Calculated properties

formula  space group  case  method  remark  result
Zr atom dissolved interstitially in amorphous Ta₄₀W₃₅Si₂₅  -  seeded in the largest open-volume sites and relaxed, site-averaged  r²SCAN  a learned potential made the glass  Bader charge of Zr at its equilibrium site 1.09 e; Bader volume of Zr at rest 14.2 Å3; magnetic moment of Zr at rest (not at a saddle point) 0 Bohr magnetons; relaxed NN distance around Zr 2.57 angstrom
ZrSiO4  I41/amd  La on Zr's site, charge -1, atom: Zr with 8 O at 2.12 to 2.39 Å, 3.7 Å from the defect  r²SCAN  -  ground-state q_Bader(Zr) 2.75 e; Δq_Bader(Zr) relative to the pristine bulk 0.00 e
clean m-ZrO₂(1̄11)  -  surface Zr atom (bonded to 6 O, and to F of the adsorbate; 1.3 Å below the adsorbate-free surface's top heavy atom; one of 2 alike) beside intact adsorbed BF3, surface coverage 0.75 nm⁻²  r2SCAN on r2SCAN+rVV10 geometries  -  ground-state partial charge on Zr from Bader analysis 2.67 e; Bader charge of Zr with the core hole (hole charge included) 2.72 e; highest minus lowest initial-state Zr 3d5/2 core-level shift (CLS) among like atoms 0.10 eV
adsorbate-free β-Si₃N₄(0001)  -  Zr atom (bonded to 4 N, and to 3 N of the surface) of intact adsorbed Zr(NEtMe)4, surface coverage 0.67 nm⁻²  r2SCAN on r2SCAN+rVV10 geometries  the surface is metastable, as it has a lower form; partly dissociated, with a bond stretched by over 18%  ground-state partial charge on Zr from Bader analysis 2.43 e; Bader charge of Zr with the core hole (hole charge included) 2.28 e; Bader electron gain ΔN of the adsorbate in response to core ionization (overestimates the transferred charge) 0.54